Computed values

zinc-blende BP, Pb atom occupying a B lattice site, μi = μi(pure element) for every species; rev-vdW-DF2 with HSE06 band edges (remark: not converged with the cell's size; not checked against measurements); defect formation energy E^f for a mid-gap Fermi level 6.57 eV; energetically most favorable charge state, Fermi level halfway between VBM and CBM 1 e
2H-MoSe2 in P63/mmc, interstitial Pt, with the pure elements as reservoirs; rev-vdW-DF2 with HSE06 band edges (remark: a lower state may be missing; not checked against measurements); defect formation energy E^f for a mid-gap Fermi level 2.02 eV; energetically most favorable charge state, Fermi level halfway between VBM and CBM 0.00 e
InAl3As4 in P-43m, vanadium (V, which isn't a vacancy) on In's site, an ordered alloy, with the pure elements as reservoirs; rev-vdW-DF2 with HSE06 band edges (remark: not checked against measurements); defect formation energy E^f for a mid-gap Fermi level 1.07 eV; energetically most favorable charge state, Fermi level halfway between VBM and CBM 0.00 e
luzonite Ga3AlAs4 in P-43m, interstitial Ar, an ordered alloy, with the pure elements as reservoirs; rev-vdW-DF2 with HSE06 band edges (remark: a lower state may be missing; not checked against measurements); defect formation energy E^f for a mid-gap Fermi level 4.35 eV; energetically most favorable charge state, Fermi level halfway between VBM and CBM 0.00 e
ferroelectric LiNbO3, Re atom occupying a Li lattice site, μi = μi(pure element) for every species; rev-vdW-DF2 with HSE06 band edges (remark: not checked against measurements); defect formation energy E^f for a mid-gap Fermi level 1.68 eV; energetically most favorable charge state, Fermi level halfway between VBM and CBM 4 e
ordered Ga0.75Al0.25P in P-43m, cubic, Se atom occupying a P lattice site, ordered compound, μi set to the pure elements; rev-vdW-DF2 with HSE06 band edges (remark: not checked against measurements); defect formation energy E^f for a mid-gap Fermi level 0.10 eV; energetically most favorable charge state, Fermi level halfway between VBM and CBM 1 e
ordered AlSb0.75As0.25 in P-43m, cubic, Pd atom occupying an Al lattice site, ordered compound, μi set to the pure elements; r2SCAN+rVV10 with HSE06 band edges (remark: not checked against measurements); defect formation energy E^f for a mid-gap Fermi level 1.74 eV; energetically most favorable charge state, Fermi level halfway between VBM and CBM 0.00 e
YAG (Y3Al5O12), Pd atom occupying an Al lattice site, site 16a, first shell 6 × O at 1.92 Å on average, μi = μi(elemental); r2SCAN with HSE06 band edges (remark: not checked against measurements); defect formation energy E^f for a mid-gap Fermi level 8.13 eV; energetically most favorable charge state, Fermi level halfway between VBM and CBM 0.00 e